First-principles data

formula  theory  remark  result
the reaction MoCl4* + B* → MoCl3* + BCl* on Mo(110)  harmonic transition-state theory on RPBE//rev-vdW-DF2  further bonds break past the saddle  log10(kf/s⁻¹) at 200 °C, per site at unit coverages 3.5; log10(kf/s⁻¹) at 300 °C, per site at unit coverages 5.2; log10(kf/s⁻¹) at 400 °C, per site at unit coverages 6.4; log10 of the reverse reaction rate per site in s⁻¹ at unit coverages and 300 °C 8.3
C2H6(ads) → C2H5(ads) + H(ads) on the Ru(0001) surface  harmonic transition-state theory on RPBE//rev-vdW-DF2  the reactant is unbound in this method, so this means little  log10(k1/s⁻¹), forward step, T = 200 °C 4.4; log10(k1/s⁻¹), forward step, T = 300 °C 5.8; log10(k1/s⁻¹), forward step, T = 400 °C 6.8